Calculated properties

crystal  case  functional  remark  result
α-cristobalite SiO2(101) with 4.9 single silanols per nm²  band of the Si-O stretch of OH bonded to Hf and Si (one mode per cell) at the reacting site after the step O-HfCl3* + H2Se → O-HfCl2(SeH)* + HCl (earlier: HfCl4 binds at O-H and loses Cl as HCl), 1.6 nm² cell  r²SCAN+rVV10  the product may have lower forms  mean length of the stretching bonds 1.678 Å; Cartesian force constant between the bond's two atoms (along the bond) 18.3 eV/Å²
O vacancy near the polar 4H-SiC/SiO<sub>2</sub> interfaces (model 3)  2.7 Å into a-SiO<sub>2</sub> from interface 1 (a-SiO<sub>2</sub> on Si-face (0001) 4H-SiC), 2 Si neighbors  HSE  one site in one model; this method missed its lab check  isotropic Si-29 hyperfine coupling of the atom with the most spin (charge state +1) -1269.6 MHz
Au monomer at a close-packed step on W(110)  -  r²SCAN+rVV10  this method missed its lab check on metal adatoms; the slab's magnetism may be an artefact  adsorption energy at the step's foot, from the free atom (negative if bound) -4.550 eV
elementary step CH<sub>3</sub>CH<sub>2</sub>OH* → CH<sub>3</sub>CH<sub>2</sub>O* + H* on EtCp-covered Rh(111) (1.9 EtCp nm⁻²)  surface cell area 1.57 nm²  rev-vdW-DF2  not checked against measurements  reaction energy (each species adsorbed separately) -0.17 eV